DFT results

| Crystal | Case | Theory | Remark | Elastic stiffness constant C44 [GPa] | Elastic stiffness constant C55 [GPa] | Elastic stiffness constant C66 [GPa] |
|---|---|---|---|---|---|---|
| polar orthorhombic (Pca21) HfO2 with Y on 6.25% of the cation sites, compensating vacancies on 1.56% of the O sites and uncompensated vacancies on 3.12% of the O sites | stress-free, one quasi-random Hf30Y2O61 cell, single domain, axis 1 the long one and 3 along the polarization as counted from fluorite | DFT-LDA | not checked against measurements; an electronic state is unsure | 90 | 90 | 127 |
| polar Pca2₁ phase of Hf0.5Zr0.5O2 with 12.5 cat.% Ga and compensating vacancies on 3.12% of O sites | stress-free, one quasi-random Hf14Zr14Ga4O62 cell, single domain, axis 1 the long one and 3 along the polarization as counted from fluorite | DFT-LDA | not checked against measurements | 70 | 59 | 85 |
| polar Pca2₁ phase of HfO2 with 18.8 cat.% Ga and compensating vacancies on 4.69% of O sites | stress-free, one quasi-random Hf26Ga6O61 cell, single domain, axis 1 the long one and 3 along the polarization as counted from fluorite | r2SCAN+rVV10 | not checked against measurements | 79 | 58 | 99 |
| polar Pca2₁ Hf0.5Zr0.5O2 with cation-site Nb and anion-site N fractions of 12.5% and 6.25% respectively | stress-free, one quasi-random Hf14Zr14Nb4O60N4 cell, single domain, axis 1 the long one and 3 along the polarization as counted from fluorite | GGA-PBEsol | not checked against measurements | 84 | 87 | 124 |
| Pca21 Sr:ZrO2 (6.25% Sr on the cation sublattice, 3.12% compensating V_O on the O sublattice, dopants filling adjacent (001) cation planes in sequence) | stress-free, Zr30Sr2O62 cell, single domain, axis 1 the long one and 3 along the polarization as counted from fluorite | r2SCAN+rVV10 | not checked against measurements | 75 | 68 | 96 |
| Hf0.25Zr0.75O2, polar orthorhombic phase (Pca21) | stress-free, one quasi-random Zr24Hf8O64 cell, single domain, axis 1 the long one and 3 along the polarization as counted from fluorite | DFT-LDA | not checked against measurements | 89 | 96 | 135 |
| HfO2, polar orthorhombic phase (Pca21) | (101) film at +1% biaxial strain, single domain, axis 1 the long one and 3 along the polarization as counted from fluorite | r²SCAN | not checked against measurements | 93 | 86 | 129 |
| titanium-doped ZrO2 in the polar Pca2_1 phase, Ti on 6.25% of cation sites | (111) film at 0% biaxial strain, one quasi-random Zr30Ti2O64 cell, single domain, axis 1 the long one and 3 along the polarization as counted from fluorite | r2SCAN+rVV10 | not checked against measurements | 84 | 78 | 121 |